First-principles data

## Na7LiO4 (space group P-43m)
r2SCAN meta-GGA results
formation energy from the elements: -1.39 eV/atom

## La2CN3Br (space group Cmmm)
r2SCAN meta-GGA results
formation energy from the elements: -1.52 eV/atom

## Zr2S3 (space group C2/m)
r2SCAN meta-GGA results
formation energy from the elements: -1.87 eV/atom

## BrCl (space group Cmcm), no spin
r2SCAN+rVV10 results
formation energy from the elements: -0.13 eV/atom